Calculated properties

thallium silver iodide (Tl2AgI3) [R-3] by r2SCAN+rVV10 => bulk modulus 22 GPa